With HSE06, we obtain for Ga6Cu2YLa [Amm2] an energy of formation of -0.6 eV per atom.